First-principles data

| Compound | Space group | Case | Theory | Remark | Diffusion activation energy at constant vacancy concentration [eV] |
|---|---|---|---|---|---|
| NbB2 (niobium diboride) | P6/mmm | In diffusion via vacancies, substitutional on the Nb site, paired with V_Nb | PBEsol on r²SCAN geometries | the same calculation in r2SCAN missed its lab check | 5.69 |